K2Mn2Si2O7 (space group P-31m) was studied in DFT (r2SCAN), where its magnetization M equals 0.00 μB/atom.